* antipolar Pbca-ZrO2 with 6.25% of the host cations replaced by lanthanum and 1.56% of the oxygen sites left vacant to compensate, polar-phase (111) in-plane lattice, ε_∥ = -3%, this phase in its lowest-energy epitaxial orientation, single quasirandom Zr30La2O63 supercell: r2SCAN (remark: not checked against measurements) shortest pseudocubic lattice parameter 5.022 Å, length of the middle pseudocubic axis 5.085 Å, longest cell edge in the pseudocubic setting 5.246 Å
* aqueous reaction of HCl with Zr(OH)3-NH2 (a model cluster for the oxidised surface of zirconium nitride) that breaks the Zr–N bond, reactants plus 3 explicit H2O, preformed etchant complex conc. 1 M, incoming group attaches to the metal first: LC-ωPBE-D3(BJ)/SMD//B3LYP-D4 (remark: this method missed its lab check; the metal has fewer neighbors than in many solids, so may react far more easily than its film; the metal may hold too few waters; ωB97M-V's barriers on metals are below measured ones) log₁₀(k_TST/s⁻¹) per bond (25 °C, [preassociated etchant] = 1 M) 3.3
* In-Ga-Zn oxide (amorphous, 2:1:3 metal atomic ratio), O atom (neighbours Ga at 1.85 Å (which has 4 O), Zn at 2.06 Å (3 O), In at 2.12 Å (5 O), Zn at 2.16 Å (4 O); 2.47 Å from the defect) at an O vacancy (charge 0; the missing O was bonded to 1 Ga and 2 Zn; nearest metals Ga at 1.4 Å, Zn at 1.5 Å, Zn at 2.1 Å, Zn at 3.1 Å and In at 3.5 Å): r2SCAN (remark: such values missed their lab check; a learned potential made the glass) nuclear quadrupole coupling constant C_Q of ¹⁷O 3.63 MHz, quadrupolar asymmetry 0.46
* a-HfO2 (6.7 OH/nm²), C atom (in a molecule with no bond to the surface; bonded to 2 H and 2 C; one of 2 alike) of intact adsorbed Ru(EtCp)2, surface concentration Γ = 0.84 nm⁻²: PBEsol ΔSCF on r2SCAN+rVV10 geometries (remark: its lab check passed, but had no case like this; one small patch, and a learned potential made the glass) C 1s BE (vs. E_vac of the adsorbate-free surface, one-point calibration to experiment) 289.66 eV
* initially bare 4H-SiC(11-20) after adsorption of 7.5 F per nm², removal of one surface atom as CF4(g), 1.07 nm² supercell: RPBE//r2SCAN+rVV10 (remark: not checked against measurements; an upper bound) ΔE_removal at the most favorable site found, with any ligands drawn from the surface 7.37 eV
* fragmentation SiCl2N(CH3)2(a) → N(CH3)2(a) + SiCl2(a) on (210)-oriented HfSi with silicon termination (axis convention b < c < a): harmonic transition-state theory on optB88-vdW//rev-vdW-DF2 (remark: the same calculation in rev-vdW-DF2 missed its lab check on barriers) log₁₀ of the forward rate constant k_f (s⁻¹) at 200 °C 6.4, log₁₀ of the forward rate constant k_f (s⁻¹) at 300 °C 7.7, log₁₀ of the forward rate constant k_f (s⁻¹) at 400 °C 8.6, log10(k_rev/s⁻¹) at 300 °C, per site at unit coverages 9.1
* antiparallel bilayer of Bi2Se3 in AbCaB CbAcB stacking, stacking written from the bottom layer up, anion sites capitalized: optB86b-vdW (remark: not checked against measurements) electrostatic potential of the top vacuum region relative to the bottom one 24.2 mV, interlayer shear frequency ω_S in the rigid-layer model 12.1 1/cm, layer-breathing phonon frequency with the layers treated as rigid 19.8 1/cm, interlayer electrostatic potential difference (top minus bottom, averaged over each layer's atoms) 18.8 mV
* a single W adatom on Ta(110) with Ti in a quarter of its top layer: transition-state theory on r2SCAN+rVV10 with PBEsol's prefactor (remark: not checked against measurements; the slab's magnetism may be an artefact; the added element's arrangement is assumed) hop frequency per pathway in the easiest direction at 25 °C 0.0051 s⁻¹, hop frequency per pathway in the easiest direction at 100 °C 4.3 s⁻¹, hop frequency per pathway in the easiest direction at 250 °C 9400 s⁻¹, hop frequency per pathway in the easiest direction at 400 °C 670000 s⁻¹
* WC (tungsten carbide) (P-6m2, hexagonal), V_C–He complex, He with 4 W and 1 C neighbors, including vacancy formation, chemical potentials from gaseous He and pure C: RPBE on rescaled r2SCAN geometries (remark: not checked against measurements) heat of solution without zero-point correction 6.48 eV, solution energy including r2SCAN zero-point energy 6.57 eV
* substrate-free HfO2 film 6 cation layers thick, cut parallel to the (001) plane of the antipolar Pbca crystal, indices based on a 10.0 × 5.2 × 5.0 Å cell, adsorbate-free, 1 Ti on the Hf sublattice per 52 Å² cell, dopants at surface cation sites: LDA on r2SCAN+rVV10 geometries (remark: not checked against measurements) solution energy relative to rutile TiO2 and monoclinic HfO2 -0.724 eV per Ti, Δ(E_vac,near − E_vac,far) on doping (faces near to and far from the dopants) -0.50 eV
* cleavage of the Si–O bond in Si(CH3)F2-OSiH3, a molecular model of low-k organosilicate glass, by the HF2⁻ ion in water, explicit solvation by 3 further H2O, 1 mol dm⁻³ etchant, by an associative mechanism: ωB97M-V/SMD//B3LYP-D4 (remark: this method missed its lab check; the vibrations don't confirm a saddle) ΔG(separated reactants → TS2) at 25 °C (H transfer) 38.6 kJ/mol, G_rel of the 3rd TS (Si-O bond-breaking step, T = 25 °C, zero at isolated reactants) 49.1 kJ/mol
* SiI3OCH(CH3)2 adsorbed on the Si/Ti-terminated Ti5Si3(0001) surface: RPBE//rev-vdW-DF2 (remark: the same calculation in rev-vdW-DF2 missed its lab check on binding energies; the program warned about an electronic state; an adsorbate has partly split) Gibbs adsorption energy within the harmonic approximation at 200 °C and 10 Pa 0.20 eV, Gibbs adsorption energy within the harmonic approximation at 300 °C and 10 Pa 0.50 eV, Gibbs adsorption energy within the harmonic approximation at 400 °C and 10 Pa 0.80 eV
* A-type lanthanum oxide, defect pair of an Y-for-La substitution and an Y-for-La substitution, charge -1, spin 1/2, about C1 symmetry, nucleus: La with 7 O at 2.31 to 2.74 Å, 3.97 Å from the atom with the most spin: PBEsol on HSE06 geometries (remark: the defect's images may have set the spin's place) integrated spin magnetization in the atom's Voronoi volume 0.009 electrons
* the reaction SiH3N(C(CH3)(NCH(CH3)2))(CH(CH3)2)* → iPr-amd* + SiH3* on Si-terminated NiSi2(111), iPr-amd: N,N'-diisopropylacetamidinate: harmonic transition-state theory on r2SCAN+rVV10//rev-vdW-DF2 (remark: the same calculation in rev-vdW-DF2 missed its lab check on barriers; a lower, chelated state may have been missed) log₁₀ of the forward rate constant k_f (s⁻¹) at 200 °C 8.3, log₁₀ of the forward rate constant k_f (s⁻¹) at 300 °C 8.8, log₁₀ of the forward rate constant k_f (s⁻¹) at 400 °C 9.1
* In-Ga-Zn oxide (amorphous, 3:2:1 metal atomic ratio), O atom (neighbours In at 2.11 Å (which has 6 O), In at 2.16 Å (6 O), Zn at 2.27 Å (5 O), In at 2.32 Å (6 O)), defect-free, melt-quenched sample 3, broadened by 1 eV, energy scale aligned to the experimental peak of ZnO: r2SCAN with a full core hole (remark: not checked against measurements; a learned potential made the glass) cross section at the 1st of 2 maxima in the O K-edge NEXAFS spectrum 1.13 Mb, O K-edge XANES peak height (absolute cross section, 2nd of 2 peaks) 0.78 Mb
* rutile tin dioxide, defect pair of a Nb-for-Sn substitution and a Zn-for-Sn substitution, charge +1, spin 1, about C1 symmetry, nucleus: Sn with 6 O at 2.03 to 2.08 Å, 4.7 Å from the atom with the most spin: r2SCAN on HSE06 geometries (remark: the isotropic part lacks core polarization) Fermi contact term of the ¹¹⁹Sn hyperfine interaction 21.9 MHz, anisotropic part (A∥ − a)/2 of the ¹¹⁹Sn hyperfine interaction 0.17 MHz